| Compound | Functional | Remark | Bond dissociation energy at 0 K [eV] |
|---|---|---|---|
| the gas-phase dissociation VO2F → VOF + O | CCSD(T)//ωB97X-D3(BJ) | not checked against measurements; some of this molecule's thresholds have a large triples correction | 5.93 |
| gas-phase dissociation HfMeCl → HfCl + CH3 | ωB97M-V//ωB97X-D3(BJ) | not checked against measurements | 3.07 |